DFT results

compound	case	theory	remark	impurity segregation energy with respect to a substitutional lattice site in bulk RuAl (negative if bound) [eV]
Ru-site Mn at the commensurate RuAl(110)/TiN(111) heterointerface, N-terminated on the TiN side	substituting on the most open Ru site, one solute atom per 1.64 nm², matched at 13:21 surface cells, rotated by 11.3°, TiN strained by 1.7% and -1.2%	r²SCAN	not checked against measurements; an idealized interface, with no sites tried inside the TiN	-0.17